First-principles data

Formula; Method; Remark; Adsorption Gibbs free energy ΔG_ads(T, p) at T = 200 °C and p = 10 Pa, harmonic approximation [eV]; Adsorption Gibbs free energy ΔG_ads(T, p) at T = 300 °C and p = 10 Pa, harmonic approximation [eV]; Adsorption Gibbs free energy ΔG_ads(T, p) at T = 400 °C and p = 10 Pa, harmonic approximation [eV]
MoOCl3/Mo(321); r²SCAN+rVV10//rev-vdW-DF2; "the same calculation in rev-vdW-DF2 missed its lab check on binding energies; some starts fell apart, so it may be short-lived"; -5.43; -5.12; -4.82